Calculated properties

[PBE0-D3(BJ)/SMD//B3LYP-D4 with no outer waters] formation of [MoOF3(HF)(H2O)] and H2O from [MoOF3(H2O)2] and HF in aqueous solution (remark: not checked against measurements, and ωB97M-V/SMD's mean absolute error on binding constants is 8.1 log units): decimal logarithm of the equilibrium constant K at 25 °C = -4.8
[r2SCAN] a-InGaZnO4 (cooling rate 3 K/ps), O atom (bonded to 2 In, 1 Ga and 1 Zn; 3.96 Å from the defect) at interstitial H (charge +1; as a hydroxyl; nearest metals Zn at 2.3 Å, Ga at 2.4 Å, Zn at 2.4 Å, In at 2.6 Å and Zn at 2.7 Å) (remark: not checked against measurements; a learned potential made the glass; without the cell's charged background, about 0.2 eV higher per unit of positive charge; with the core hole its sign may differ): initial-state O 1s core-level binding energy shift relative to the O average in the defect-free film = 0.04 eV, initial-state ΔBE(O 1s) vs. the same atom without the defect = 0.08 eV